Computed values

formula & system & theory & remark & d$_{min}$(P-Al) at the P solute [Å] & d$_{min}$(P-Cu) at the P solute [Å] & net atomic charge of the P solute (Bader) [e] & atomic volume of the P solute (Voronoi) [Å^3] \\
\hline
P on an Al site at the Al-terminated θ-CuAl$_{2}$(001)/N-terminated WC-type TaN(0001) coincidence interface & site of lowest segregation energy, one solute atom per 1.08 nm², near-coincidence match of 3:15 surface cells, in-plane rotation 15°, misfit accommodated by straining TaN 0.1% and -3.7% & DFT (r2SCAN) & an idealized interface, with no sites tried inside the TaN & 2.33 & 2.35 & -1.41 & 13.4 \\